Simulation summary

## LaRu2Ge2 (I4/mmm, No. 139), (100) slab, t_film = 4.3 Å
WC results
calculated band gap: 0.00 eV

## La2Zn6Ge3 (P-62m, No. 189), (10-10) slab, t_film = 13.2 Å
DFT-r2SCAN results
electron work function: 3.16 eV

## Sc4BBr3Cl2 (C2/m, No. 12), (010) slab, t_film = 7.2 Å
DFT-HSE06 results
remark: doubtful
calculated band gap: 0.35 eV

## AgCoF4 (P2/m), Zn substituting for Co, 1 in 4
vdW-DF-cx results
remark: doubtful: it includes the strain energy of another functional's geometry
ΔE_sub: -1.48 eV